## Sc5PTe4 (R-3m)
r2SCAN+rVV10 results
ρ: 5.35 g/cc
energy above the convex hull of competing phases: 71 meV/atom
cohesive energy: 4.86 eV per atom
D(EF): 0.60 per eV per atom

## In4Pt4La3 (011) (Immm)
the study of a molecule's splitting in DFT (r2SCAN, on a path from the gas that only a learned potential relaxed) results
remark: on (011)
kinetic barrier to dissociative adsorption of H2S gas with the r2SCAN meta-GGA: 0.00 eV